Calculated properties

When La3NiAl4 (Pmmn) is calculated with r²SCAN, the ε_2^inter(0.5 eV) is 57, the ε_2^inter(0.75 eV) is 48, the ε_2^inter(1 eV) is 33, the ε_2^inter(1.25 eV) is 29, the ε_2^inter(1.5 eV) is 28 and the ε_2^inter(2 eV) is 23.